According to PBEsol+DMFT, Pt5PdCo2 in I4/mmm (+1.2% [001] uniaxial strain) has a maximum long-time d-shell magnetic moment in the paramagnetic phase of 1.756 μB, a maximum instantaneous local moment of a d shell of 1.975 μB and a m*/m_band of 3.826.
According to LDA, BiAuCaSr in F-43m has a formation energy from the elements of -0.87 eV atom⁻¹.
According to rMS-RPBEl, Ba4Te3S in Pm-3m has a cell volume per atom of 42.7 Å^3/atom.
According to PBEsol, fluorite-type LaH2 in Fm-3m (+3% biaxial strain in the (110) plane, other dimensions held) has a λep of 0.202 and an electron mean free path at 300 K of 9.789 nm.
At the r2SCAN+rVV10 level, Au8NiMnSc2 in I4/mmm shows a magnetic moment per atom of 0.39 μ_B/atom.
According to PBEsol, Mo2Ta2CN3 in Pm has an intrinsic resistivity at 300 K of 23.7 μΩ-cm.
At the PBEsol level, Cu2CdSnS2Se2 in C2 (+1.5% biaxial strain in the (001) plane) shows an E(ε) − E(0) of 2.572 meV/atom and a mean in-plane normal stress in the tension-positive convention of 1.244 GPa.
According to PBEsol, AlGa2ScO6 in R-3 has a formation energy from the elements of -2.56 eV atom⁻¹.
According to r²SCAN, AgRh2Y3 in P4/mmm (biaxial ε∥ = -1.5%, (001) plane) has a wavenumber of the lowest-lying optical phonon at the Brillouin zone centre (negative if imaginary) of 61.23 1/cm.
According to PET-MAD-S 1.6 (machine-learned potential), ZrAgKF6 in P312 has a bulk modulus B of 23 GPa.
According to PBEsol+DMFT, Pt2TiZrCa in I-4m2 has a maximum long-time d-shell magnetic moment in the paramagnetic phase of 0.150 μB, a maximum instantaneous local moment of a d shell of 1.640 μB and a m*/m_band of 1.086.
According to HSE06, TiMo2Zr6N3 in C2/m has an electronic DOS in a window of about ±0.4 eV centered on the Fermi energy of 0.512 states/eV per atom, a maximum zone-centre vibrational frequency of the computational cell of 737.4 1/cm and an energy of mixing ΔE_mix (reference states: MoZr2N and TiZr2N, both in space group Immm) of -19.22 meV/atom.
At the r²SCAN level, SnScMg2 in P4/mmm ((001) plane strained biaxially by +2.4%, remaining dimensions unchanged) shows an electronic DOS in a window of about ±0.2 eV centered on the Fermi energy of 0.368 states/eV per atom, a ⟨vF⟩ of 6.612 10⁵ m/s, an E(ε) − E(0) of 11.88 meV/atom and a mean in-plane normal stress in the tension-positive convention of 3.455 GPa.
According to PBEsol, Cu4Zn5 in I4/mmm (under 16 GPa) has a cell volume per atom of 11.3 Å^3/atom.
According to PET-OMat-S (machine-learned potential), Cd4Te3O in P-43m has a bulk modulus B of 43 GPa.
According to r²SCAN, LaWN3 in Cmcm has a conduction-band effective mass of 1.03 m₀.
At the N12 level, AuV in P4/nmm (lattice parameters set to TiAu values) shows a calculated energy band gap of 0.00 eV.
According to PET-OMat-S (machine-learned potential), CaSr3Sb8 in Cm has a formation energy from the elements of -0.65 eV atom⁻¹.
According to v2-sregTM, PdSe5 in P2/m has an electronic DOS in a window of about ±0.4 eV centered on the Fermi energy of 0.369 states/eV per atom.
At the HSE06 level, Na2MgHgF6 in R3 shows a calculated energy band gap of 5.02 eV.
At the PBEsol level, ZnMg2S2Te in Cmc2_1 shows a maximum zone-centre vibrational frequency of the computational cell of 335.6 1/cm.
At the r²SCAN level, Pb6S2TeSe3 in Amm2 shows a conduction-band effective mass of 0.25 m₀.
According to HSEsol, RuBaAs in P4/nmm has a cell volume per atom of 28.0 Å^3/atom.
According to AM05, rock-salt CsBr in Fm-3m has a cell volume per atom of 48.3 Å^3/atom.